[DFT (PBEsol)] wurtzite GaN with Ca on 8.33% of the cation sites and Hf on 8.33% of the cation sites, (0001) film at 0% biaxial strain, one quasi-random Ga40Ca4Hf4N48 cell (remark: not checked against measurements): κ_⊥ (static, perpendicular to c, fixed strain) = 10.93, κ_33 (static, fixed strain) = 13.05
[HSE06 ΔSCF on r2SCAN geometries] amorphous In-Ga-Zn oxide (In:Ga:Zn = 3:1:1), In atom (neighbours O at 2.07, 2.07, 2.12, 2.16 and 2.23 Å; nearest metal In at 3.07 Å; 2.5 Å from the defect) at an O vacancy (charge +2; the missing O was bonded to 2 In, 1 Ga and 1 Zn; nearest metals Zn at 2.1 Å, In at 2.5 Å, In at 2.5 Å, Ga at 2.7 Å and In at 3.5 Å) (remark: not checked against measurements; a learned potential made the glass; includes a lasting rearrangement of the glass; without the cell's charged background, about 0.2 eV higher per unit of positive charge): In 3d chemical shift in binding energy, referenced to the average of all In sites in the defect-free film = 0.12 eV
[r2SCAN+rVV10] otherwise hydrogen-covered germanium (110) surface, reaction Al(CH3)3(g) → Al(CH3)2* + CH3* (dissociative adsorption) at two bonded surface atoms (bare Ge and bare Ge), 1.36 nm² supercell (remark: this method missed its lab check on barriers; the saddle may be that of another motion): E_a from the adsorbed state = 0.06 eV, E_TS − E(separated reactants) = -0.67 eV, reverse reaction barrier = 1.25 eV, energetic span δE, max(E_j − E_i) with state j after state i = 0.06 eV
[DD-r2SCAN] wurtzite GaN (P63mc), As on N's site next to a vacancy of Ga, in its lowest form at each charge (remark: not checked against measurements): lowest principal value of the force dipole tensor at defect charge q = -2, Fermi level at the top of the valence band (positive when it dilates the crystal) = 2.5 eV, second-largest principal value of the elastic dipole tensor P_ij at q = -2 with the Fermi level at the valence band edge (positive sign for expansion) = 13.2 eV, maximum principal elastic dipole, charge -2, E_F − E_VBM = 0 (positive for expansion) = 21.6 eV
[LAK on r2SCAN geometries] amorphous oxide with a metal composition of In:Ga:Zn = 2:3:1, In atom (neighbours O at 2.07, 2.09, 2.10, 2.14 and 2.39 Å; nearest metal Ga at 3.28 Å; 5.76 Å from the defect) at an O vacancy (charge +1; the missing O was bonded to 2 Ga and 1 Zn; nearest metals Ga at 1.8 Å, Zn at 2.1 Å, Ga at 2.2 Å, Zn at 2.8 Å and Ga at 3.2 Å) (remark: a learned potential made the glass; it may ionize in a larger cell; this form is never the stable one in HSE06): spin-up minus spin-down s-electron count in the atomic PAW sphere = 0.002 electrons, spin-up minus spin-down p occupancy of the atom's PAW sphere = 0.000 electrons, net spin of d character in the atom's projector augmented-wave sphere = 0.000 electrons
[DFT (r2SCAN)] O3 W1 (P2₁/c, monoclinic), substitutional aluminum on the tungsten site (AlW) (remark: this charge state isn't settled): aluminum Bader net charge at a total defect charge of +2 = 2.61 e, aluminum Bader net charge at a total defect charge of +1 = 2.61 e, aluminum Bader net charge at a total defect charge of 0 = 2.62 e, aluminum Bader net charge at a total defect charge of -3 = 2.62 e
[ωB97M-V/SMD//B3LYP-D4] the second transition state in the aqueous oxidation of the Si-Si bond of SiH(SiH3)F-SiH3 (a cluster model of silicon) by HO2⁻, 3 further explicit waters, etchant at 1 mol/L, multistep oxidation; at this point: Si-O forms and Si-O breaks: Wiberg index of the scissile Si–Si bond to the leaving group = 0.95, q_IAO(central Si) = 0.71 e, intrinsic atomic orbital (IAO) charge of the departing silicon = 0.40 e
[transition-state theory with Eckart tunneling on PW6B95-D3(BJ)//ωB97X-D3(BJ)] gas-phase silylation WH2Cp2 + SiH4 → WH2(SiH3)Cp + CpH (remark: not checked against measurements; in ωB97M-V at 300 °C it's limited by the products' separation, so only an upper bound; a ground state's spin is unsure; needs a change of spin, so may be far slower; strong spin-orbit coupling is left out): log10 of the high-pressure-limit rate constant (cm³ molecule⁻¹ s⁻¹) for the singlet pathway at 100 °C = -49.8, log10 of the high-pressure-limit rate constant (cm³ molecule⁻¹ s⁻¹) for the singlet pathway at 200 °C = -40.3, log10 of the high-pressure-limit rate constant (cm³ molecule⁻¹ s⁻¹) for the singlet pathway at 300 °C = -34.1, log10 of the high-pressure-limit rate constant (cm³ molecule⁻¹ s⁻¹) for the singlet pathway at 400 °C = -29.7
[PBEsol ΔSCF on r2SCAN+rVV10 geometries] hydroxylated (-111) surface of monoclinic HfO₂ with 2.3 terminal and 2.3 bridging OH groups per nm², O atom (in CO2; bonded to C, and to Hf of the surface; one of 2 alike) of reacted CO2 (turned into CHO3 (with OH from the slab, on Hf)), θ = 0.76 nm⁻² (remark: its lab check passed, but had no case like this; other products may be lower): O 1s core-electron binding energy (CEBE) from the adsorbate-free substrate's vacuum level on a scale anchored to one measured line = 537.35 eV, oxygen 1s core-electron binding energy shift (ΔCEBE) from the same level in the substrate = 2.01 eV
[ωB97M-V/SMD//B3LYP-D4] wet-etch step in which HF in water breaks the Y-O bond of the Y₂O₃ cluster model YF₂(H₂O)-OY(OH)₂(H₂O), plus 3 explicit H2O, etchant conc. 1 M, route beginning with attachment of the incoming group to the metal (remark: this method missed its lab check; in ωB97M-V/SMD it lies below a neighboring minimum, so is no barrier from that side; includes the metal's uptake of water; the metal may hold too few waters; forms with a further bridge, which can be much lower, were left out): free energy of the second transition state (2 hydrogen transfers) with respect to the isolated reactants at 25 °C = -86.2 kJ mol⁻¹
[r2SCAN with HSE06 band edges + a polaron self-interaction correction] Si2CN4 (Aea2), B on C's site (remark: the host's gap may be too narrow; this method missed its lab check): (0/−1) charge transition level above the VBM = 2.28 eV, (0/−1) charge transition level below the CBM = 3.49 eV
[r2SCAN+rVV10] bare TiN(100), reaction [C4H10N]* + Ru(tmm)(CO)3 → [C4H10N]Ru(tmm)(CO)2* + CO (Ru(tmm)(CO)3 = tricarbonyl(trimethylenemethane)ruthenium) at a full inhibitor layer of butylamine (bound by BuNH2 → C4H10N* + ½ H2; 5.6 per nm²), less one molecule per cell,, 1.78 nm² cell (remark: not checked against measurements): final-state energy with products adsorbed, relative to reactants at infinite separation = 1.31 eV
[r2SCAN + a Boltzmann size-effect model] CsCl-type LuPd (Pm-3m), (110) top surface, current in that plane and perpendicular to [001], single crystal with fully diffuse surfaces (remark: not checked against measurements; its bulk resistivity comes from a calculation that missed its lab check): resistivity of a 5 nm wide square wire at 295 K = 24.8 μΩ·cm, resistivity of a 10 nm wide square wire at 295 K = 16.1 μΩ·cm, resistivity of a 20 nm wide square wire at 295 K = 11.7 μΩ·cm
[r2SCAN ΔSCF on r2SCAN+rVV10 geometries] gaseous tetrakis(diethylamido)titanium (Ti(NEt2)4), C atom (bonded to 3 H and C; one of 8 alike), free gas-phase molecule: carbon 1s ionisation energy referred to the vacuum level and calibrated against one measured line = 289.94 eV, C 1s binding energy shift relative to C bonded to 4 H in gas-phase CH₄ = -0.90 eV, C 1s initial-state shift vs. C bound to 4 H in CH₄(g) = 0.10 eV, C 1s BE shift due to final-state effects, referenced to C with 4 bonded H neighbors in CH₄ vapor = -1.00 eV
[DFT (r2SCAN)] amorphous In-Zn oxide (In:Zn = 1:1), O atom (bonded to 2 In and 3 Zn; 3.38 Å from the defect) at an O vacancy (charge 0; the missing O was bonded to 2 In and 1 Zn; nearest metals Zn at 1.7 Å, In at 1.7 Å, In at 2.1 Å, In at 3.2 Å and In at 3.4 Å) (remark: such values missed their lab check; a learned potential made the glass; the sign means little, as η is near 1): electric quadrupole coupling constant C_Q of the O-17 nucleus = -1.80 MHz, quadrupolar asymmetry parameter η_Q = 0.93
[PBEsol on r2SCAN geometries] O2 Si1, primary knock-on oxygen atom, alpha-quartz lattice, 180-atom simulation box at 0 K, single 35.7 eV recoil event along [-0.37 -0.63 1 -0.83] from a site 2-fold coordinated by Si, 23° off head-on with a bonded neighbor, Si atom 1.5 Å along and 0.6 Å off the launch line (remark: not checked against measurements): stored energy of the relaxed damage = 4.96 eV
[rev-vdW-DF2] BH₃(a) → BH₂(a) + H(a) on the Mo(110) surface with a preadsorbed fluorine density of 10.7 atoms/nm², supercell area of 1.12 nm² (remark: not checked against measurements; the layer rearranges into a higher form than its reference, and a lower one may exist; the layer has a lower arrangement that the search missed): reaction energy with each species adsorbed separately = -0.31 eV
[r2SCAN-D4//ωB97X-D3(BJ)] the gas-phase dissociation TaCl(NMe2) → TaCl + NMe2 (remark: not checked against measurements; a ground state's spin is unsure): dissociation energy at 0 K = 4.44 eV
[r2SCAN+rVV10] bare Co(0001), surface Co atom (bonded to 9 Co, and to Si of the adsorbate; 0.1 Å below the adsorbate-free surface's top heavy atom) beside reacted Si2Cl6 (split into Cl3Si2 (on Co) and 3 × Cl (on Co)), coverage 1.19 per nm² (remark: other products may be lower): shortest Co-Co bond distance = 2.34 Å, largest bonded Co–Co distance = 2.51 Å, Co–Si bond length to the adsorbate = 2.15 Å
[rev-vdW-DF2] H-transfer step from adsorbed CH₃CNHCH to the Ru(10-15) surface, CH₃CNHCH* → CH₃CNHC* + H*: d(C–H) at the transition state for the bond being cleaved = 1.50 Å, abs(ν_imag) at the TS, rigid slab = 682 1/cm, net Bader charge on the adsorbate in the activated complex = -0.68 e, ZPE(TS) − ZPE(reactant state) = -0.14 eV
[PBE0-D3(BJ) on r2SCAN+rVV10 geometries] LaAlO₃ glass, reaction La-O + H2O → La-OH + H-O of one molecule with one La-O bond, attack at La 6-fold coordinated by O, leaving O 3-fold coordinated by La at 118° and 127° to the reacting bond, one 2.22 Å bond chosen for low TS and product energies (remark: a learned potential made the glass): calculated E_LUMO − E_HOMO at Γ for the starting cell without the molecule = 6.00 eV
[hybrid DFT (HSE06)] Al3 N4 Y1 (Cm, monoclinic), substitutional antimony on the yttrium site (SbY), chemically ordered alloy (remark: a further charge may be stable): most positive thermodynamically stable charge state = 2 e, lowest stable charge state q = 0.00 e
[RPBE-D3//r2SCAN+rVV10] NH₃ on clean 4H-SiC(11-20), adsorbed without dissociation, 0.93/nm² (remark: the same calculation in r2SCAN+rVV10 missed its lab check): electronic adsorption energy ΔE_ads, exothermic negative = -2.13 eV
[r2SCAN-D4//ωB97X-D3(BJ)] gaseous triaz, name: the neutral radical of the 1,3-diisopropyltriazenido ligand: IE_ad = 6.45 eV
[CCSD(T)//ωB97X-D3(BJ)] the gas-phase dissociative electron attachment e⁻ + InBr3(CO) → InBr3⁻ + CO (remark: not checked against measurements): thermochemical threshold at 0 K = -2.13 eV
[PBE0-D3(BJ)] gas-phase reaction As(NMe2) → As + NMe2 (remark: a ground state's spin is unsure): d_reactant(As-N), leaving ligand = 1.786 Å, total Wiberg-Mayer bond index to the leaving ligand = 1.34, relaxed force constant of the bond that breaks = 413 N/m, net charge on the dissociating ligand in the undissociated reactant from Bader analysis = -0.38 e, ΔE_elec for dissociation into unrelaxed fragments = 218 kJ mol⁻¹
[transition-state theory on rev-vdW-DF2//r2SCAN+rVV10] bare (111) face of copper, dichlorobis(cyclopentadienyl)hafnium adsorbed on a full inhibitor layer of acetylacetone (enol) (bound by Hacac → C5H7O2* + ½ H2; 2.7 per nm²), lateral cell area 1.48 nm², under 10 Pa of gas (remark: not checked against measurements; the inhibitors move aside, over an unknown barrier; with estimated vibrations): log10 of the equilibrium site occupancy (fraction of sites) by the intact molecule at 250 °C, neglecting reactions = -8.2
[PBEsol ΔSCF on r2SCAN+rVV10 geometries] bare AlN(10-10), C atom (in CH3; bonded to 3 H, and to Al of the surface; one of 2 alike) of reacted GaMe3 (split into CH3Ga (on Al and N) and 2 × CH3 (on Al)), coverage 1.08 per nm² (remark: its lab check passed, but had no case like this; other products may be lower): C 1s core-electron binding energy (CEBE) from the adsorbate-free substrate's vacuum level on a scale anchored to one measured line = 287.92 eV
[DFT (PBEsol)] rutile-phase TiO₂, P42/mnm phase, (001) film, biaxial strain of -3% (remark: not checked against measurements): energy of the strained cell relative to the stress-free cell = 66.5 meV per formula unit, ⟨σ_∥⟩ (tension positive) = -12.0 GPa
[r2SCAN+rVV10//rev-vdW-DF2] the reaction CH3N(C)CH2CH2NC* → CH3N(C)CH2CHNC* + H* on Al/Co-terminated CoAl(110) (remark: the same calculation in rev-vdW-DF2 missed its lab check; the slab's lower magnetic state isn't used): E_TS − E_IS, with the adsorbed reactant as initial state = 1.43 eV
[ωB97M-V//ωB97X-D3(BJ)] OsF₄⁺ + O + 2e⁻ channel in electron ionization of gaseous OsOF₄ (remark: not checked against measurements; a ground state's spin is unsure): thermochemical threshold at 0 K = 15.89 eV
[DFT (r2SCAN)] Al2 Cu1 (I4/mcm, tetragonal), freestanding (110) thin film (t = 0.57 nm), 5 atomic planes, both surfaces truncated at the Al plane 1.35 Å above the next Al plane, current in the [001] direction at 300 K (remark: not checked against measurements): ballistic conductance per unit width G/W = 6.50 G₀/nm, ballistic conductance per unit cross-sectional area = 0.891 ×10¹⁵ S/m², ballistic conductance per unit area relative to bulk = 0.799, electrical conductivity normalized to the bulk value for the same constant relaxation time = 0.475